Calculated properties

Q: What does DFT (PBE) give for Ti4Ni3Al5 (Amm2)?
A: The crystallographic density D_x is 4.80 g cm⁻³, the E_hull (compound itself excluded from the hull) is 19 meV per atom, the E_coh per atom is 4.89 eV atom⁻¹ and the DOS at the Fermi level is 0.92 per eV per atom.

Task: estimate the DFT (r2SCAN) result for cubic ZrNi4Hg (F-43m).
Answer: volume per atom 13 Å^3/atom

Q: What does DFT (r2SCAN) give for monoclinic Cs2CoCrS4 (C2)?
A: The E_f is -1.1 eV atom⁻¹.

Task: estimate the DFT (r2SCAN) result for tetragonal Cs2Tc3FeAs4 (P4/nmm).
Answer: largest atom-resolved magnetic moment 2.82 μB, volume magnetization μ_0M 0.00 T, modulus of the electron spin polarization P(E_F) 0.0 % and E(lowest non-FM order) − E(FM) -235 meV per magnetic atom

Task: estimate the DFT (r2SCAN) result for Ag2Mo3O10 (Fmm2).
Answer: E_f -1.6 eV atom⁻¹

Q: What does DFT (r2SCAN) give for tetragonal GdSc2Ge2 (I4/mmm)?
A: The largest atom-resolved magnetic moment is 7.17 μB, the volume magnetization μ_0M is 0.82 T, the modulus of the electron spin polarization P(E_F) is 38 % and the E(lowest non-FM order) − E(FM) is 1 meV per magnetic atom.

Task: estimate the DFT (PBE) result for tetragonal Sr3Ge2O7 (I4/mmm).
Answer: E_f -2.3 eV atom⁻¹

Task: estimate the r2SCAN+rVV10 result for trigonal Cs2AgAsI6 (P-3m1).
Answer: volume per atom 40 Å^3/atom